With r2SCAN, we obtain for a neutral Zr-on-Ta antisite in Ir2TaZr (P4/mmm) (32-site supercell, all Δμ = 0 relative to the elemental phases) a formation energy E_f of -0.3 eV.

Calculations on Zr incorporated on the Sc sublattice (4-fold site) in AgSc5Se8 (I-4m2) (site fraction 1/10) with PBEsol yield a substitutional energy of 1.6 eV.

Calculations on Ir incorporated on the Co sublattice in Ni3CoGe2Si2 (Amm2) (site fraction 1/4) with r2SCAN+rVV10 yield a substitutional energy of -0.3 eV.

Calculations on Al4NiRh2 (10-11) (R-3m) (film thickness 14.1 Å) with TM yield an electronic density of states near the Fermi level (within about 0.2 eV) of 0.355 states/eV per atom.

With SevenNet-0 (machine-learned potential), we obtain for Pt5Fe (P-62m) a formation energy per atom of -0.1 eV per atom.

With PBEsol, we obtain for Al substituting for Hg (site 3 of 3) in Hg3Zn5S6Se2 (P3m1) (1 in 9) a calculated energy gap between occupied and unoccupied states of 0.000 eV.

With HSE06, we obtain for Ba4SbBiO (100) (I4mm) (film thickness 10.4 Å) an ionisation energy of 2.4 eV.

Calculations on hexagonal Fe3Ge (10-11) (film thickness 9.0 Å) with PBEsol yield a magnetization M of 1.6 Bohr magnetons per atom.